Computed values

When the etch step SF6(g) → 2 F (each on 1 Si) + SF4 (near the surface, with no covalent bond to it), with the surface's Si-Si parted (SF6 breaking its S-F bond) on bare Si(111), with adatoms and rest atoms (2×2) (1.54 nm² cell) is calculated with transition-state theory on r²SCAN+rVV10 (remark: not checked against measurements), the log10 of the rate of crossing the barrier in s⁻¹ (from the gas at 1 Torr, per free site, 25 °C) is -2.5, the log10 of the rate of crossing the barrier in s⁻¹ (from the gas at 1 Torr, per free site, 250 °C) is 0.2, the log10 of the rate of crossing the barrier in s⁻¹ (from the gas at 1 Torr, per free site, 600 °C) is 1.9, the log10 of the rate constant of crossing the barrier in s⁻¹ (from the adsorbed state, 25 °C) is 3.8, the log10 of the rate constant of crossing the barrier in s⁻¹ (from the adsorbed state, 250 °C) is 8.0 and the log10 of the rate constant of crossing the barrier in s⁻¹ (from the adsorbed state, 600 °C) is 10.3. When the reaction O-AlMe(OiPr)* + N2O → O-Al(OMe)(OiPr)* + N2 (oxidant's insertion; following O-H* + AlMe2(OiPr) → O-AlMe(OiPr)* + CH4; the grafted Al is bonded to one O and one OH of the surface) on α-cristobalite SiO2(101) with a single-silanol surface concentration of 4.9 × 10¹⁴ cm⁻² (computational cell spanning 1.63 nm^2) is calculated with transition-state theory on rev-vdW-DF2//r²SCAN+rVV10 (remark: not checked against measurements), the log10 of the rate of crossing the barrier in s⁻¹ (from the gas at 1 Torr, per free site, 100 °C) is -16.1, the log10 of the rate of crossing the barrier in s⁻¹ (from the gas at 1 Torr, per free site, 200 °C) is -12.2, the log10 of the rate of crossing the barrier in s⁻¹ (from the gas at 1 Torr, per free site, 300 °C) is -9.5, the log10 of the rate of crossing the barrier in s⁻¹ (from the gas at 1 Torr, per free site, 400 °C) is -7.7, the log10 of the rate constant of crossing the barrier in s⁻¹ (from the adsorbed state, 100 °C) is -9.2 and the log10 of the rate constant of crossing the barrier in s⁻¹ (from the adsorbed state, 200 °C) is -4.7. We ran transition-state theory on HSE06-D3(BJ)//r²SCAN+rVV10 on the reaction N-H* + InCp → N-In* + CpH (first ligand exchange) on β-Si3N4(0001) slab with 6.0 NH2 and 6.0 NH surface sites per nm² (computational cell spanning 1.50 nm^2) (remark: r2SCAN+rVV10 missed its lab check on barriers; the products lie above the transition state) and found that its log10 of the rate of crossing the barrier in s⁻¹ (from the gas at 1 Torr, per free site, 100 °C) is -6.7, its log10 of the rate of crossing the barrier in s⁻¹ (from the gas at 1 Torr, per free site, 200 °C) is -5.0, its log10 of the rate of crossing the barrier in s⁻¹ (from the gas at 1 Torr, per free site, 300 °C) is -3.9, its log10 of the rate of crossing the barrier in s⁻¹ (from the gas at 1 Torr, per free site, 400 °C) is -3.1, its log10 of the rate constant of crossing the barrier in s⁻¹ (from the adsorbed state, 100 °C) is -2.2 and its log10 of the rate constant of crossing the barrier in s⁻¹ (from the adsorbed state, 200 °C) is 0.8. We ran transition-state theory on rev-vdW-DF2//r²SCAN+rVV10 on the reaction SiHCl3(g) → SiCl3* + H* (dissociative adsorption) at the two atoms of one dimer (bare Ge and bare Ge) on otherwise Cl-covered Ge(001)-2×1 (2.56 nm² cell) (remark: r2SCAN+rVV10 missed its lab check on barriers) and found that its log10 of the rate of crossing the barrier in s⁻¹ (from the gas at 1 Torr, per free site, 300 °C) is -3.6, its log10 of the rate of crossing the barrier in s⁻¹ (from the gas at 1 Torr, per free site, 400 °C) is -2.9, its log10 of the rate of crossing the barrier in s⁻¹ (from the gas at 1 Torr, per free site, 500 °C) is -2.4, its log10 of the rate constant of crossing the barrier in s⁻¹ (from the adsorbed state, 300 °C) is 2.8, its log10 of the rate constant of crossing the barrier in s⁻¹ (from the adsorbed state, 400 °C) is 4.2 and its log10 of the rate constant of crossing the barrier in s⁻¹ (from the adsorbed state, 500 °C) is 5.2.